Computed values

With LAK on r2SCAN geometries, we obtain for an O atom (of a hydroxyl; neighbours Zn at 2.01 Å (which has 4 O), Ga at 2.09 Å (5 O), In at 2.25 Å (6 O); H at 0.990 Å; 0.99 Å from the defect) at interstitial H (charge -1; as a hydroxyl; nearest metals Zn at 2.4 Å, Ga at 2.4 Å, Ga at 2.5 Å, Ga at 2.6 Å and In at 2.7 Å) in low-density a-InGaZnO4 (ρ = 5.53 g/cm³) (remark: such values missed their lab check; a learned potential made the glass; metals trap two of the electrons, and in HSE06 such forms are almost never as stable as charge +1; includes a lasting rearrangement of the glass) a C_Q (e²qQ/h) of ¹⁷O of -4.32 MHz and an EFG tensor asymmetry of 0.27.